Computed values

| compound | space group | system | functional | result |
|---|---|---|---|---|
| Cu2MoCl6 | R-3 | - | DFT-LDA | density of electronic states g(E) within roughly 0.2 eV on either side of the Fermi level 0.477 states/eV per atom; spin polarization near E$_{F}$ 99.98 %; maximum spin magnetic moment on a single atom 1.641 Bohr magnetons |
| C$_{12}$H$_{10}$Cl$_{2}$ZnN$_{2}$O$_{4}$ | P-1 | lattice fixed to that of C$_{12}$H$_{10}$Cl$_{2}$HgN$_{2}$O$_{4}$ | DSH | calculated E$_{g}$ (direct) 6.120 eV |
| GaMnRh2 | P4/mmm | - | r2SCAN+SOC | density of electronic states g(E) within roughly 0.2 eV on either side of the Fermi level 0.486 states/eV per atom; maximum spin magnetic moment on a single atom 3.830 Bohr magnetons; highest atom-resolved orbital moment m$_{L}$ in absolute value 0.016 Bohr magnetons |
| Ru$_{6}$MoCr | P-6m2 | +3% axial strain in the [11-20] direction | r2SCAN+SOC | density of electronic states g(E) within roughly 0.2 eV on either side of the Fermi level 1.058 states/eV per atom |
| Ti$_{4}$C$_{2}$AsSe | P-6m2 | - | MACE-MPA-0 (machine-learned potential) | average volume per atom 13.3 Å³/atom |
| Pt$_{5}$Co | P4/mmm | - | EAM (force field) | lowest zone-center optical phonon frequency (negative if imaginary) 55.92 cm-1 |
| GaBi$_{2}$SbTe$_{6}$ | Pm | Pm ordering, 50% unlike pairs | r2SCAN+rVV10 | average volume per atom 32.9 Å³/atom |
| Zn5In2Se8 | I-4m2 | on the lattice of Zn5In2S8 | HSE | mean nearest-neighbour (NN) spacing 2.390 Å; average first-shell bond length around the Se site 2.432 Å |